Calculated properties

r²SCAN gives TiMn₃Mg₂S₈ [C2/m] a plasma frequency of 1.41 eV, a rms Fermi velocity of 2.68 ×10⁵ m/s, a resistivity times mean free path of 69.8 ×10⁻¹⁶ Ω m², a lowest plasma frequency of 1.06 eV, a highest plasma frequency of 1.87 eV and a resistivity times mean free path along best axis of 43.0 ×10⁻¹⁶ Ω m².
r2SCAN + SOC gives C₁₈H₁₀Cl₂N₂O [P1̄] a r2SCAN gap with the coupling of 3.08 eV.
r²SCAN predicts that M-TaHoO₄ has an elastic constant (C46) of -6.2 GPa.
r²SCAN gives SnCoHo [Pnma] a mean spins with what they induce (Co) of 1.31 μB.
r2SCAN+U shifted to the HSE06 gap gives MnSnB₂O₆ [R3̄] an onset of direct absorption at 1 per μm of 4.68 eV, a calculated onset above band gap of 0.54 eV, an onset of direct absorption at 10 per μm of 5.59 eV, a direct absorption at 589 nm of 0.00 per μm and an efficiency of an ideal solar cell 0.5 μm thick by direct absorption of 0.0 %.
r²SCAN gives BiZnP₁₄ [Pnma] a field gradient Vzz (Zn) of -2.98 ×10²¹ V/m², a field gradient's asymmetry (Zn) of 0.89, a quadrupole coupling size (Zn) of 8.79 MHz, a highest NQR line (Zn) of 2.37 MHz, a field gradient Vzz (Bi) of 63.1 ×10²¹ V/m² and a field gradient's asymmetry (Bi) of 0.20.
r²SCAN predicts that Ni₆La₁₂P [Im3̄] has a plasma frequency of 1.92 eV, a rms Fermi velocity of 1.80 ×10⁵ m/s and a resistivity times mean free path of 26.5 ×10⁻¹⁶ Ω m².
r²SCAN gives MgZn2-type Re₂Er a permittivity at 633 nm (ε1) of -8.0 and a permittivity at 633 nm (ε2) of 30.